* SnUCl₆ (P-31c): DFT-HSE06 max abs(m) in U atomic spheres 1.88 μ_B